Calculated properties

[WO2(C3H3O4)(OH)(H2O)](aq) + C3H4O4(aq) = [WO2(C3H3O4)2(H2O)](aq) + H2O, ligand, in any protonation state: malonate by PBE0-D3(BJ)/SMD//B3LYP-D4 with 12 explicit outer waters (remark: not checked against measurements, and ωB97M-V/SMD's mean absolute error on binding constants is 1.8 log units; a species often fell apart among outer waters) → log10 equilibrium constant (25 °C) -1.1